Within ωB97M-V//ωB97X-D3(BJ), gaseous tBuCOOH (name: pivalic acid) is found to have a change in the cation's energy on relaxing from the neutral's geometry of -0.33 eV.
gaseous InMeF(dmp) (name: (3-dimethylaminopropyl)fluoro(methyl)indium) was studied in ωB97M-V//ωB97X-D3(BJ), where its change in the cation's energy on relaxing from the neutral's geometry equals -1.03 eV.